Computed values

[r²SCAN+rVV10] cation-deficient wurtzite AlN with 2.08% of cation sites vacant to compensate Si on 6.25% of cation sites, cell relaxed to zero stress, single Al₄₄Si₃N₄₈ SQS, all units switched together via the layered hexagonal phase (remark: not checked against measurements): transition-state energy for polarization switching, relative to the initial polar state = 220.1 meV per formula unit, relative energy of the reversed state (initial state = 0, dopants not redistributed) = -0.3 meV per formula unit, spontaneous polarization Ps (half the switched charge along c) = 136.7 μC/cm²